Simulation summary

Formula	Space group	Functional	Calculated band gap [eV]
Mg2ScNbO6	R3	DD-r2SCANH with spin-orbit coupling	6.35